Compound, Space group, Method, Remark, Incompressibility [GPa]
orthorhombic MoRh2Co, Cmcm, MACE-MPA-0 (machine-learned potential), -, 277
tetragonal Fe6Co2PdNi, P4mm, EAM (force field), doubtful: it relaxed to a cell whose proportions differ from the given one's by over 8%, 170
orthorhombic CoPdZnO4, Imma, PET-OMat-S (machine-learned potential), -, 159
tetragonal FeCo4Sn5, P4/mmm, PET-OMat-S (machine-learned potential), -, 116